HISS run on Mg5Zn3 in P63/mcm, #193 finished: electronic DOS in a window of about ±0.4 eV centered on the Fermi energy = 0.287 states/eV per atom
DFT (LDA) run on HfTiSn in P-62m finished: electronic DOS in a window of about ±0.4 eV centered on the Fermi energy = 0.743 states/eV per atom